First-principles data

Q: What does r²SCAN give for Mg13Mn [C2/m]?
A: The C11 is 66.0 GPa, the C12 is 29.1 GPa, the C13 is 28.6 GPa, the C22 is 58.0 GPa, the C23 is 27.0 GPa and the C33 is 63.6 GPa.

Q: What does r2SCAN+rVV10 give for MgAs2Se4 [R-3m]?
A: The C11 is 110 GPa, the C12 is 37.5 GPa, the C13 is 20.5 GPa, the C33 is 45.2 GPa, the C44 is 17.8 GPa and the C14 is 3.8 GPa.

Task: estimate the r²SCAN result for hexagonal AgSc₆Zr₂ [P6̄2m].
Answer: C11 114 GPa, C12 48.1 GPa, C13 41.0 GPa, C33 123 GPa and C44 36.2 GPa

Task: estimate the r2SCAN+U result for monoclinic B₅GdNiO₁₀ [P2₁/c].
Answer: C46 6.7 GPa

Task: estimate the r²SCAN result for orthorhombic AuSn₂ [Pnnm].
Answer: C44 13.8 GPa, C55 39.5 GPa and C66 38.6 GPa

Q: What does r2SCAN+U give for monoclinic Cu₃NiO₉P₂ [P2₁/c]?
A: The C44 is 48.1 GPa, the C55 is 68.3 GPa, the C66 is 56.2 GPa, the C15 is 2.0 GPa, the C25 is -4.4 GPa and the C35 is -6.4 GPa.

Task: estimate the r2SCAN+rVV10 result for tetragonal Ba₄Fe₂I₅S₄ [I4/m].
Answer: C16 2.3 GPa

Task: estimate the r²SCAN result for orthorhombic Ca₃InZn [Cmcm].
Answer: C44 27.0 GPa, C55 11.4 GPa and C66 25.9 GPa

Task: estimate the r2SCAN+rVV10 result for triclinic BiMg₃Sb [P1̄].
Answer: C45 0.2 GPa, C46 0.0 GPa and C56 -0.9 GPa

Q: What does r²SCAN give for Ca3AlP3 [Cmce]?
A: The C44 is 38.1 GPa, the C55 is 33.7 GPa and the C66 is 31.9 GPa.

Q: What does r2SCAN+rVV10 give for monoclinic ordered Cs₂Ge₀.₅Si₀.₅S₃ [Cm]?
A: The C46 is 0.3 GPa.

Q: What does r2SCAN+rVV10 give for monoclinic Br₈Cs₂Pb₃ [C2/m] (remark: elastically unstable)?
A: The C44 is 2.9 GPa, the C55 is 6.0 GPa, the C66 is -0.5 GPa, the C15 is -0.6 GPa, the C25 is 0.9 GPa and the C35 is 3.6 GPa.